First-principles data

Crystal & System & Functional & Remark & Result \\
\hline
gas-phase reaction WOCl → WCl + O & - & PBE0-D3(BJ) & not checked against measurements & reaction enthalpy at 298 K 702.7 kJ/mol; reaction entropy at 298 K and 1 bar 118 J/(mol K) \\
gas-phase silylation reaction SiH$_{2}$Cl$_{2}$ + SiH$_{4}$ → SiH$_{3}$SiHCl$_{2}$ + H$_{2}$ & - & PW6B95-D3(BJ)//ωB97X-D3(BJ) & not checked against measurements & reaction enthalpy at 298 K 10.7 kJ/mol \\
gas-phase reaction PH2Br → PH + HBr & - & r²SCAN-D4//PBE0-D3(BJ) & not checked against measurements & reaction enthalpy at 298 K 223.7 kJ/mol \\
gas-phase reaction Al(Me-amd)(C2H5)2 → Al(Me-amd)(C2H5)(CH2) + CH3 & Me-amd: N,N'-dimethylacetamidinate & CCSD(T)//PBE0-D3(BJ) & not checked against measurements & reaction enthalpy at 298 K 343.2 kJ/mol \\
the gas-phase reaction Mo(PhMe)2 → Mo(cyclo[C(CH2)CHCHCHCHCH])(PhMe) + H & - & ωB97M-V//PBE0-D3(BJ) & not checked against measurements & reaction enthalpy at 298 K 361.4 kJ/mol \\
abstraction reaction RuOF$_{4}$ + H → RuOF$_{3}$ + HF in the gas phase & - & ωB97M-V//ωB97X-D3(BJ) & this method missed its lab check on transition metals' reaction enthalpies & reaction enthalpy at 298 K -292.4 kJ/mol; Gibbs energy of reaction at 100 °C and 1 bar -319.1 kJ/mol; Gibbs energy of reaction at 200 °C and 1 bar -325.9 kJ/mol; Gibbs energy of reaction at 300 °C and 1 bar -332.4 kJ/mol; Gibbs energy of reaction at 400 °C and 1 bar -338.7 kJ/mol \\
gas-phase reaction [CH3][N]1[SiH]2[N]([CH3])[C]12[CH3] → [CH3][N]1[SiH]2[N][C]12[CH3] + CH3 & - & optB88-vdW//PBE0-D3(BJ) & - & reaction enthalpy at 298 K 272.8 kJ/mol \\
gas-phase reaction BiH2(SiMe3) → BiH + SiHMe3 & - & ωB97M-V//PBE0-D3(BJ) & not checked against measurements; spin-orbit coupling is treated only roughly & reaction enthalpy at 298 K 37.8 kJ/mol; Gibbs energy of reaction at 298 K and 1 bar 2 kJ/mol; Gibbs energy of reaction at 500 K and 1 bar -24 kJ/mol; Gibbs energy of reaction at 700 K and 1 bar -48 kJ/mol \\